Sc5Ir6Al (space group Immm); PET-OMat-S (machine-learned potential); formation energy from the elements: -0.99 eV atom⁻¹
Ba2PbSe4 (space group No. 139); PBEsol; formation energy from the elements: -1.08 eV atom⁻¹
ordered Ga0.75Al0.25Sb (space group No. 8); SevenNet-0+D3(BJ) (machine-learned potential); formation energy from the elements: -0.09 eV atom⁻¹
W2TiS2Se4 (space group No. 156); r2SCAN+D3(BJ); formation energy from the elements: -0.87 eV atom⁻¹
Au7Al3 (space group No. 12); HSE06; formation energy from the elements: -0.27 eV atom⁻¹
Sc5RuPd4 (space group No. 123); MS0; formation energy from the elements: -0.94 eV atom⁻¹
SrLi2Pt (space group Cmcm); SOGGA; formation energy from the elements: -0.35 eV atom⁻¹
LaAu2Zn2 (space group No. 139); PBEsol+D3(BJ) (remark: doubtful: it includes the strain energy of another functional's geometry); formation energy from the elements: -0.49 eV atom⁻¹